First-principles data

Y-Rh-Zn compound Y6Rh2Zn in Immm, #71; r²SCAN; mean atomic volume: 25.4 Å³ per atom
CaY5Rh6 in Immm; r²SCAN; average Bader volume per Ca atom: 12.5 Å3; average Bader volume per Y atom: 14.5 Å3; average Bader volume per Rh atom: 25.5 Å3
Sr2Mg3Si4 (strontium magnesium silicide) in C2/m, #12; r²SCAN; D(EF): 0.28 per eV per atom
Nb-Pt compound NbPt8 in I4/mmm, #139; r²SCAN; D(EF): 0.87 per eV per atom
Bi3SiS6 in Cmc2_1, #36; r2SCAN+rVV10; partial DOS of Bi 6s states at EF per eV and Bi atom: 0.006; partial DOS of Bi 6p states at EF per eV and Bi atom: 1.01; partial DOS of Si 3p states at EF per eV and Si atom: 0.10; partial DOS of S 3p states at EF per eV and S atom: 0.14
Sc-Mg-Ru compound Sc2MgRu in P4/mmm, #123; r²SCAN; intensity reflection coefficient at 450 nm: 44 %; intensity reflection coefficient at 550 nm: 53 %; intensity reflection coefficient at 633 nm: 55 %; intensity reflection coefficient at 650 nm: 55 %
Sc2NbGa3 in Cmmm; r²SCAN; shear elastic modulus: 51.6 GPa; E: 132 GPa; Poisson's ratio: 0.28; ρ_calc: 6.17 g cm⁻³; bulk modulus B: 102 GPa; universal anisotropy factor AU: 1.4
La2PtGe3 (lanthanum platinum germanide) in Pmm2, #25; r²SCAN; elastic tensor component C44: 49.3 GPa; elastic tensor component C55: 49.5 GPa; elastic tensor component C66: 40.2 GPa